At the DFT (r2SCAN) level, the (001) facet of tetragonal Pt₅SiSb (No. 123) shows a surface energy of 1.2 J/m². At the r²SCAN+rVV10 level, Ti2TcIr (Fm-3m) shows a formation energy of -0.9 eV per atom. According to r²SCAN+rVV10, orthorhombic CsSrCl₃ (No. 62) has a theoretical band gap of 6.0 eV. According to DFT (r2SCAN), interstitial B in Nb2C (P-3m1) has a binding energy of one added B atom of 0.60 eV, a volume that one added B atom takes up of 5.7 Å³ and a change of the cell's net moment with one B atom added of 0.00 μB.